DFT results

compound; symmetry; system; theory; remark; result
reaction Ti(N(CH3)2)2Cl2* → Ti(N(CH3)2)2Cl* + Cl* on Al-terminated γ-TiAl(110) precovered with 7.3 CH3 per nm²; -; A = 1.37 nm²; harmonic transition-state theory on RPBE//rev-vdW-DF2; "the barrier may be far too high, as the path may not begin at the reactant's lowest pose; the surface itself rearranges; counts from the reactant's rearranged layer; any barrier to entering the layer is left out; may be too fast, as any rise to the separated fragments isn't counted"; log10 of the reactive sticking probability at 300 °C, assuming no blocking by the layer -23.7
VN; Fm-3m, #225; shear plane (110), shear direction [1-10], remaining stresses zero; RPBE; "not checked against measurements; in r2SCAN the structure is unstable, or nearly so, even before it's strained; earlier instabilities weren't tested"; γ_eng at τ_peak 21 %
monoclinic ZrO2; -; N replacing O, oxygen site having 3 zirconium neighbours, mean distance 2.09 Å, excess of spin-up over spin-down worth 1 μB at charge +4 and 0 μB at charge +3, charge +4 relaxed to a metastable form; r²SCAN; "it has rearranged away from the named sites; one charge is never the lowest (negative U); the spin is unsure; such energies were too low in their lab check"; vertical emission energy for radiative capture of an electron by the defect in charge state +4 2.25 eV
clean Si(001)-2×1; -; band of the scissor of SiH2 bonded to Cl and Ge (one mode per cell) at the reacting site after the step SiH3Cl(g) → SiH2Cl* + H* (at the two atoms of one dimer (bare Si and bare Ge)), 2.4 nm² cell; r²SCAN+rVV10; the product may have lower forms; "band position (harmonic approximation) 927 cm-1; harmonic vibrational frequency upon H-to-D isotopic substitution 671 cm-1"